{"compound": "F adsorbed on clean HfN(100), coverage 14.7 nm⁻²", "system": "reaction HF(g) → F(surface) + 1/2 H2(g), 0.81 nm² cell", "method": "RPBE//r2SCAN+rVV10", "remark": "not checked against measurements; a rebuilt layer, which a real surface needn't reach; r2SCAN+rVV10's magnetism here may be an artefact", "mean reaction energy (from zero up to this coverage) [eV]": -1.69}
{"compound": "β-Si₃N₄(0001) with 6.0 OH and 6.0 NH per nm², in which Br has replaced 4.0 OH per nm²", "system": "reaction OH(surface) + HBr(g) → Br(surface) + H2O(g), 1.50 nm² cell", "method": "HSE06//r2SCAN+rVV10", "remark": "not checked against measurements; the starting surface has a lower form", "mean reaction energy (from zero up to this coverage) [eV]": 0.36, "mean reaction energy (from 2.0 per nm² up to this coverage) [eV]": 0.37}
{"compound": "H-passivated Ge(111), one H per top Ge, with 0.8 nm⁻² O added by adsorption", "system": "reaction O(g) → O(surface), 1.25 nm² cell", "method": "r2SCAN+rVV10", "remark": "this method missed its lab check on metals", "mean reaction energy (from zero up to this coverage) [eV]": -5.36}
{"compound": "Br/Si(111), coverage 15.6 Br nm⁻², adsorbed on the clean 2×2 adatom/rest-atom reconstruction", "system": "reaction 1/2 Br2(g) → Br(surface), 1.53 nm² cell", "method": "r2SCAN+rVV10", "remark": "this method missed its lab check on metals; a rebuilt layer, which a real surface needn't reach", "mean reaction energy (from zero up to this coverage) [eV]": -1.58, "mean reaction energy (from 11.7 per nm² up to this coverage) [eV]": -0.94}
{"compound": "initially bare α-Al2O3(1-102), after replacing 1.6 O per nm² by S", "system": "reaction O(surface) + H2S(g) → S(surface) + H2O(g), 1.22 nm² cell", "method": "(RPA+rSE)@PBEsol//r2SCAN+rVV10", "remark": "not checked against measurements", "mean reaction energy (from zero up to this coverage) [eV]": 0.77}
{"compound": "initially bare diamond(100), with symmetric dimers (2×1), after adsorbing 19.8 Cl per nm²", "system": "reaction 1/2 Cl2(g) → Cl(surface), 1.01 nm² cell", "method": "r2SCAN+rVV10", "remark": "this method missed its lab check on metals; a rebuilt layer, which a real surface needn't reach; r2SCAN+rVV10's magnetism here may be an artefact", "mean reaction energy (from zero up to this coverage) [eV]": -0.79, "mean reaction energy (from 15.8 per nm² up to this coverage) [eV]": 0.31}
{"compound": "Cl adsorbed on clean In₀.₅Ga₀.₅As(110), coverage 4.1 nm⁻²", "system": "reaction 1/2 Cl2(g) → Cl(surface), 1.46 nm² cell", "method": "RPBE//r2SCAN+rVV10", "remark": "r2SCAN+rVV10 missed its lab check on metals; a rebuilt layer, which a real surface needn't reach; the alloy is an ordered stand-in", "mean reaction energy (from zero up to this coverage) [eV]": -1.46, "mean reaction energy (from 2.7 per nm² up to this coverage) [eV]": -1.23}
{"compound": "4H-SiC(0001̄) with one H per top C atom, after an uptake of 3.1 HCl nm⁻²", "system": "reaction HCl(g) → HCl(surface, split or whole), 0.98 nm² cell", "method": "rev-vdW-DF2//r2SCAN+rVV10", "remark": "r2SCAN+rVV10 missed its lab check on metals; a rebuilt layer, which a real surface needn't reach; on the hexagonally stacked one of this polytype's two terraces", "mean reaction energy (from zero up to this coverage) [eV]": -0.64, "mean reaction energy (from 2.0 per nm² up to this coverage) [eV]": -1.11}
{"compound": "initially clean Co(0001) after adsorption of 14.3 Cl atoms per nm²", "system": "reaction 1/2 Cl2(g) → Cl(surface), 0.63 nm² cell", "method": "rev-vdW-DF2//r2SCAN+rVV10", "remark": "r2SCAN+rVV10 missed its lab check; a rebuilt layer, which a real surface needn't reach", "mean reaction energy (from zero up to this coverage) [eV]": -1.52, "mean reaction energy (from 9.5 per nm² up to this coverage) [eV]": -0.68}
{"compound": "O adsorbed on clean ZrN(100), coverage 2.4 nm⁻²", "system": "reaction O(g) → O(surface), 0.84 nm² cell", "method": "r2SCAN+rVV10", "remark": "not checked against measurements; a rebuilt layer, which a real surface needn't reach", "mean reaction energy (from zero up to this coverage) [eV]": -6.51}
{"compound": "initially clean Ru(101̄0) after adsorption of 6.5 N atoms per nm²", "system": "reaction N(g) → N(surface), 0.92 nm² cell", "method": "r2SCAN+rVV10", "remark": "this method missed its lab check; r2SCAN+rVV10's magnetism here may be an artefact", "mean reaction energy (from zero up to this coverage) [eV]": -5.52}
{"compound": "hydroxylated (001)-oriented monoclinic ZrO₂ with 7.5 bridging OH nm⁻², plus 3.7 adsorbed HCl nm⁻²", "system": "reaction HCl(g) → HCl(surface, split or whole), 1.07 nm² cell", "method": "r2SCAN+rVV10", "remark": "not checked against measurements", "mean reaction energy (from zero up to this coverage) [eV]": -1.51, "mean reaction energy (from 1.9 per nm² up to this coverage) [eV]": -1.38}
{"compound": "hydroxylated MgO(111) (13.1 bridging OH/nm²) after OH → F exchange at 1.1 sites per nm²", "system": "reaction OH(surface) + HF(g) → F(surface) + H2O(g), 0.92 nm² cell", "method": "r2SCAN+rVV10", "remark": "not checked against measurements", "mean reaction energy (from zero up to this coverage) [eV]": -0.93}
{"compound": "initially clean Nb(110) after adsorption of 9.8 N atoms per nm²", "system": "reaction N(g) → N(surface), 0.92 nm² cell", "method": "RPBE//r2SCAN+rVV10", "remark": "r2SCAN+rVV10 missed its lab check; a rebuilt layer, which a real surface needn't reach", "mean reaction energy (from zero up to this coverage) [eV]": -7.16}
{"compound": "initially clean Rh(100) after adsorption of 3.5 S atoms per nm²", "system": "reaction 1/2 S2(g) → S(surface), 1.15 nm² cell", "method": "rev-vdW-DF2//r2SCAN+rVV10", "remark": "r2SCAN+rVV10 missed its lab check", "mean reaction energy (from zero up to this coverage) [eV]": -3.68, "mean reaction energy (from 0.9 per nm² up to this coverage) [eV]": -3.68}
{"compound": "initially clean W(110) after adsorption of 14.2 Br atoms per nm²", "system": "reaction 1/2 Br2(g) → Br(surface), 0.85 nm² cell", "method": "r2SCAN+rVV10", "remark": "this method missed its lab check; a rebuilt layer, which a real surface needn't reach", "mean reaction energy (from zero up to this coverage) [eV]": -1.66, "mean reaction energy (from 10.6 per nm² up to this coverage) [eV]": -0.18}
{"compound": "Cl adsorbed on clean AlN(101̄0), coverage 13.0 nm⁻²", "system": "reaction Cl(g) → Cl(surface), 0.93 nm² cell", "method": "RPBE//r2SCAN+rVV10", "remark": "not checked against measurements; a rebuilt layer, which a real surface needn't reach", "mean reaction energy (from zero up to this coverage) [eV]": -2.26}
{"compound": "GaN(0001) with every outermost Ga singly capped (OH:H₂O = 3:1), following OH → Cl ligand exchange at 8.6 nm⁻²", "system": "reaction OH(surface) + HCl(g) → Cl(surface) + H2O(g), 1.05 nm² cell", "method": "r2SCAN+rVV10", "remark": "not checked against measurements; a rebuilt layer, which a real surface needn't reach; the polar slab has an unscreened field; the starting surface has a lower form", "mean reaction energy (from zero up to this coverage) [eV]": -0.30, "mean reaction energy (from 5.7 per nm² up to this coverage) [eV]": 0.13}
{"compound": "initially bare WO₃(001) (monoclinic phase), 1.8 O/nm² exchanged, 2 Br in for every O out", "system": "reaction O(surface) + Br2(g) → 2 Br(surface) + 1/2 O2(g), 1.08 nm² cell", "method": "r2SCAN+rVV10", "remark": "not checked against measurements", "mean reaction energy (from zero up to this coverage) [eV]": 0.67}
{"compound": "initially clean TiO₂-terminated tetragonal SrTiO₃(001) slab with 5.0 HBr per square nanometre adsorbed", "system": "reaction HBr(g) → HBr(surface, split or whole), 1.21 nm² cell", "method": "RPBE//r2SCAN+rVV10", "remark": "not checked against measurements; a rebuilt layer, which a real surface needn't reach", "mean reaction energy (from zero up to this coverage) [eV]": -1.01, "mean reaction energy (from 2.5 per nm² up to this coverage) [eV]": -0.80}
{"compound": "initially clean Mo(100) after adsorption of 2.5 H atoms per nm²", "system": "reaction 1/2 H2(g) → H(surface), 0.79 nm² cell", "method": "rev-vdW-DF2//r2SCAN+rVV10", "remark": "r2SCAN+rVV10 missed its lab check; r2SCAN+rVV10's magnetism here may be an artefact", "mean reaction energy (from zero up to this coverage) [eV]": -0.74, "mean reaction energy (from 1.3 per nm² up to this coverage) [eV]": -0.75}
{"compound": "initially clean Al(100) after adsorption of 3.1 S atoms per nm²", "system": "reaction 1/2 S2(g) → S(surface), 1.27 nm² cell", "method": "r2SCAN+rVV10", "remark": "this method missed its lab check; a rebuilt layer, which a real surface needn't reach", "mean reaction energy (from zero up to this coverage) [eV]": -2.69, "mean reaction energy (from 0.8 per nm² up to this coverage) [eV]": -2.78}
{"compound": "α-cristobalite SiO₂(101), reconstructed and bearing NH₂, with 4.9 NH₂ nm⁻² replaced by F", "system": "reaction NH2(surface) + HF(g) → F(surface) + NH3(g), 1.63 nm² cell", "method": "rev-vdW-DF2//r2SCAN+rVV10", "remark": "not checked against measurements; a rebuilt layer, which a real surface needn't reach; the surface is metastable, as it has a lower form", "mean reaction energy (from zero up to this coverage) [eV]": -0.72, "mean reaction energy (from 3.7 per nm² up to this coverage) [eV]": -0.61}